First-principles data

formula & symmetry & system & theory & remark & result & observed \\
\hline
Cs2HOCl & P21/m & (010) surface, 9.3 Å film & HISS & - & calculated direct band gap 5.314 eV & - \\
trigonal MgYAl & P31m & Ga dopant on an Al site (GaAl) (next to 3 Mg and 6 Y), 1/9 substitution & SCAN+rVV10 & - & DOS within ~0.4 eV of EF 0.329 states/eV per atom & - \\
1T-NbS2 & P-3m1 & Ru substituting for Nb, 1 in 9 & r²SCAN+D3(BJ) & - & energy of substitution 1.7 eV & - \\
monoclinic Cd6S5Se & Cm & neutral missing S atom (VS) (site 4 of 5), vs. pure elements, 24 atoms/cell & DFT-r2SCAN & - & formation energy 3.0 eV & - \\
monoclinic LaPtGeSi (110) & P2_1/m & film thickness 9.0 Å & DFT-PBEsol & - & work function φ 3.7 eV & - \\
monoclinic Ca4Zn4AsP3H4 & Cm & - & DFT-PBEsol & - & formation enthalpy -0.7 eV atom⁻¹ & - \\
beta-aluminum titanate & Cmcm & Mo dopant on a Ti site (MoTi), 1/6 substitution & DFT-PBEsol & - & energy of substitution 4.8 eV & - \\
monoclinic Cd4Zn2STe5 & Cm & P dopant on a Te site (PTe) (site 1 of 5), 1/15 substitution & DFT-PBEsol & - & calculated largest energy gap near the Fermi level 0.594 eV; calculated E_gap (HOMO-LUMO) 0.000 eV & - \\
tetragonal CaSc2Pd2 (100) & P4/mbm & film thickness 11.7 Å & DFT-PBEsol & doubtful & DOS within ~0.2 eV of EF 0.918 states/eV per atom & - \\
orthorhombic BaSrZnP2 & Cmc2_1 & - & PET-OMAD-S+D3(BJ) (machine-learned potential) & - & average volume per atom 25 Å^3/atom & - \\
Y2GaSi2 & Immm & (100) surface, 4.0 Å film & r²SCAN+D3(BJ) & - & DOS within ~0.2 eV of EF 0.530 states/eV per atom & - \\
tetragonal Sc4AgZn (101) & P4/mmm & film thickness 9.4 Å & r²SCAN+SOC & - & DOS within ~0.2 eV of EF 1.462 states/eV per atom & - \\
tetragonal Y5Ir4Ni (110) & P4/mmm & film thickness 9.4 Å & DFT-HSE06 & - & work function φ 3.5 eV & - \\
MgHgCu8P4 & C2/m & - & DFT-PBEsol & - & mass density 7.107 g/cm³; nearest-neighbor distance averaged over all atoms 2.350 Å; lattice parameter a 16.18 Å; b lattice parameter 3.734 Å; lattice constant c 7.463 Å; lattice angle β of the conventional cell 117.3 deg & - \\
orthorhombic WMoS3Se & Pmc2_1 & Cl dopant on a S site (ClS) (site 3 of 3), 1/12 substitution & HSE06+D3(BJ) & - & calculated largest energy gap near the Fermi level 0.947 eV; calculated E_gap (HOMO-LUMO) 0.000 eV & - \\
NaCaClBr2 & Cmcm & - & DFT-HSE06 & - & calculated direct band gap 5.431 eV & - \\
tetragonal TiPd8 (001) & I4/mmm & film thickness 3.9 Å & BLYP & - & calculated energy band gap 0.0 eV & - \\
cubic Co3Al (110) & Fm-3m & film thickness 4.0 Å & MACE-MPA-0 (machine-learned potential) & - & surface energy σ 2.1 J m⁻² & - \\
monoclinic barium molybdate (100) & P2_1/m & film thickness 13.8 Å & DFT-HSE06 & - & electron affinity (EA) 1.4 eV & - \\
hexagonal hafnium digermanide (0001) & P6_222 & film thickness 16.3 Å & DFT-r2SCAN & - & calculated energy band gap 0.0 eV & bulk HfGe2 (Cmcm): band gap 0 eV (a metal, no gap) \\
rhombohedral dicalcium nitride & R-3m & - & DFT-HSE06 & - & DOS within ~0.4 eV of EF 0.225 states/eV per atom & - \\
hexagonal Ti2ZnAl3 (10-10) & P6_3/mmc & film thickness 13.3 Å & DFT-PBEsol & - & surface energy σ 1.8 J m⁻² & - \\
orthorhombic Sc2CoP & Amm2 & - & DFT-PBEsol & - & B0 117 GPa & - \\
trigonal In2GaAl3As6 & P3m1 & neutral missing As atom (VAs) (site 2 of 6), vs. pure elements, 36 atoms/cell & DFT-r2SCAN & doubtful & formation energy 2.6 eV & - \\
trigonal Sn2WMoS8 & P3m1 & - & HSE06+D3(BJ) & - & calculated largest energy gap near the Fermi level 0.286 eV; calculated E_gap (HOMO-LUMO) 0.286 eV & - \\
ThNiSi & I41md & (110) surface, 7.1 Å film & DFT-r2SCAN & - & DOS within ~0.2 eV of EF 0.860 states/eV per atom & - \\
tetragonal MoNi2Cu & P4/mmm & Co dopant on a Ni site (CoNi), 1/16 substitution & DFT (LDA) & - & DOS within ~0.4 eV of EF 0.827 states/eV per atom & - \\
triclinic potassium trichloride & P-1 & I dopant on a Cl site (ICl) (4-fold site), 1/24 substitution & DFT (LDA) & doubtful: it includes the strain energy of another functional's geometry & energy of substitution -0.3 eV & - \\
orthorhombic Ba2Pd4SbBi3 & C222 & - & DFT-PBEsol & - & DOS within ~0.4 eV of EF 0.521 states/eV per atom & - \\
tetragonal TaPd2Cu (110) & P4/mmm & film thickness 10.0 Å & sX-LDA & - & work function φ 4.5 eV & - \\
orthorhombic CuBiHfS4 & Imma & neutral interstitial S (S_i), vs. pure elements, 28 atoms/cell & DFT-r2SCAN & - & formation energy 1.4 eV & - \\
tetragonal Sr2Pt4Zn3In & P-4m2 & - & r²SCAN+D3(BJ)-ATM & - & DOS within ~0.4 eV of EF 0.335 states/eV per atom & - \\